{"formula": "Sc2IrNiPt2", "sg": "C2/m", "xc": "PET-OMat-S (machine-learned potential)", "remark": "doubtful: the cell and its end members may not have kept one structure", "energy of mixing from Sc2IrNi3 and Sc2IrPt3 in the R-3m structure [meV/atom]": -48.23}
{"formula": "Sc2IrNi2Pt", "sg": "C2/m", "xc": "SOGGA", "remark": "doubtful: the cell and its end members may not have kept one structure", "energy of mixing from Sc2IrNi3 and Sc2IrPt3 in the R-3m structure [meV/atom]": -52.81}